Calculated properties

Compound	Symmetry	Theory	Range-separation parameter of the model dielectric function [Å⁻¹]
YVO₄	I4₁/amd	a fit to the RPA's screening (on r²SCAN's bands)	1.39